DFT results

IrCo2Ni (P-6m2), (11-20) surface, 5.2 Å film
functional: HSE03
magnetic moment per atom: 1.5 μ_B/atom

monoclinic Cu2Ir7Y2La (C2/m, #12), Lu substituting for Y, 1 in every 6 substituted
functional: PET-OMAD-S (machine-learned potential)
substitution energy E_sub: 0.4 eV

tetragonal Al5Ni2Ti(1 0 0) surface (I4/mmm, #139), thickness t = 9.8 Å
functional: GGA-PBEsol
electronic density of states near the Fermi level (within about 0.2 eV): 0.481 states/eV per atom

monoclinic Pt3CaP (Pm, #6)
functional: HSE
electronic density of states near the Fermi level (within about 0.4 eV): 0.382 states/eV per atom

hexagonal NbS2 (P-6m2, #187), two-dimensional crystal, layer count 3
functional: vdW-DF-C09
work function φ: 6.1 eV

monoclinic Pb2AgClBr4 (C2/m, #12), In substituting for Pb, 1 in every 6 substituted
functional: LAK
total magnetization of the cell: 1 Bohr magnetons
maximum local spin moment: 0.357 Bohr magnetons

cubic CuSbF6 (Fm-3m, #225), P substituting for Sb, 1 in every 4 substituted
functional: PET-OMat-S (machine-learned potential)
substitution energy E_sub: -1.2 eV

orthorhombic SiS2 (Ibam, #72), Bi substituting for Si, 1 in every 16 substituted
functional: optB86b-vdW
calculated maximum gap around the Fermi energy: 2.295 eV
calculated E_gap (HOMO-LUMO): 0.156 eV

La2RuSi (R3m), (11-20) surface, 8.4 Å film
functional: r²SCAN
electronic density of states near the Fermi level (within about 0.2 eV): 1.054 states/eV per atom

orthorhombic CuKS (Cmcm, #63)
functional: r²SCAN
V/N: 21 Å^3/atom

monoclinic Al3Cu6Eu2Ba (C2/m, #12)
functional: PET-OMat-S (machine-learned potential)
formation energy from the elements: -0.2 eV per atom

monoclinic PtTiZr2S8 (P2/m, #10)
functional: MACE-MPA-0+D3(BJ) (machine-learned potential)
V/N: 20 Å^3/atom

hexagonal RhIrTa (P63/mmc, #194)
functional: r²SCAN
electronic density of states near the Fermi level (within about 0.4 eV): 0.609 states/eV per atom

orthorhombic ordered Mg0.125Cd0.875Te (Fmm2, #42)
functional: r²SCAN
length of lattice vector a: 9.258 Å
unit-cell edge length b: 18.51 Å
unit-cell parameter c: 13.09 Å

RbAgS3 (C2/c)
functional: TASK
orientationally averaged effective hole mass (harmonic average): 3.515 m_e

rhombohedral Zr2Al4C5 (R-3m, #166), In substituting for Al (site 2 of 2), 25% In doping
functional: DFT-LDA
electronic density of states near the Fermi level (within about 0.4 eV): 0.152 states/eV per atom

rhombohedral NiO (R-3m, #166)
functional: GGA-PBEsol
maximum local spin moment: 1.307 Bohr magnetons
experimental value: ordered moment = 2 μB (rhombohedral, for Ni, neutron diffraction)

cubic HgLiRbKF6 (F-43m, #216)
functional: GGA-PBEsol
remark: doubtful: the cell and its end members may not have kept one structure
energy of mixing ΔE_mix (reference states: Rb2LiHgF6 and K2LiHgF6, both in space group Fm-3m): 1.020 meV atom⁻¹

monoclinic NiFeSe4(0 0 1) surface (P21/c, #14), thickness t = 11.5 Å
functional: BEEF-vdW
remark: doubtful
work function φ: 5.0 eV

tetragonal TiZnBaSe4(1 0 0) surface (P4/nbm, #125), thickness t = 4.1 Å
functional: r2SCAN+D3(BJ)
calculated band gap Eg: 2.2 eV

tetragonal Zn2Cu2La (I4/mmm, #139), neutral Zn-on-La antisite, 25 atoms/cell
functional: r2SCAN+D3(BJ)
electronic density of states near the Fermi level (within about 0.4 eV): 0.532 states/eV per atom

monoclinic Ga2Zn3Ag2(1 0 0) surface (C2/m, #12), thickness t = 17.3 Å
functional: GGA-PBEsol
work function φ: 4.4 eV

trigonal Al3CuNiPt (P3m1, #156), neutral Cu-on-Pt antisite, 36-atom simulation cell, with respect to the elemental phases
functional: r2SCAN+SOC
energy of formation: 1.8 eV

cubic Ga4Al3MnCo8 (Pm-3m, #221)
functional: SevenNet-0 (machine-learned potential)
formation energy from the elements: -0.4 eV per atom